First-principles data

At the PBEsol ΔSCF on r2SCAN+rVV10 geometries level, a surface Hf atom (bonded to 4 O and 4 F; 2.4 Å below the adsorbate-free surface's top heavy atom; one of 3 alike) beside intact adsorbed Sn(NMe2)4 on fluorinated monoclinic HfO2(-111), with 18.3 F per nm² (coverage 0.76 per nm²) (remark: its lab check passed, but had no case like this; the surface is metastable, as it has a lower form; its calibration, in a metal, may not carry over; a bond of the surface opens; less sure for a transition metal in a compound) shows a Hf 4f7/2 binding energy (referenced to the vacuum level of the adsorbate-free surface, calibrated to one measured line) of 24.06 eV. At the HSE06 level, Nb on Al's site in α-Al2O3 (R-3c) (net spin 0 μB at charge +2 and 1 μB at charge +1) (remark: such energies were too low in their lab check) shows a vertical emission energy for radiative electron capture at charge state +2 of 3.30 eV, a vertical absorption energy for exciting an electron from the defect at charge +1 to the conduction band of 5.75 eV, a vertical emission energy for recombination of a valence band hole with the defect in charge state +1 of 2.36 eV and a vertical photoionization energy for hole emission from charge state +2 of 4.82 eV. At the PBE0-D3(BJ)//ωB97X-D3(BJ) level, gaseous YH(NMe2)2 (name: bis(dimethylamido)hydridoyttrium) (remark: not checked against measurements) shows an ionisation energy (vertical) of 7.37 eV, an adiabatic IP of 7.06 eV, a vertical electron affinity (VEA) of 0.27 eV, an adiabatic electron affinity (AEA) of 0.50 eV and a negative-ion vertical detachment energy of 0.71 eV. According to PBEsol, a single Ag adatom on Hf(0001) has an adatom–Hf bond length (shortest) at the most stable site of 2.81 Å, a h_ad at the global-minimum site (zero at the clean surface's outermost atom) of 2.10 Å, an adatom local spin magnetic moment, magnitude, by Hirshfeld analysis at the energetically most favourable site of 0.00 μ_B and a hcp versus fcc hollow energy difference, hcp minus fcc of 0.057 eV.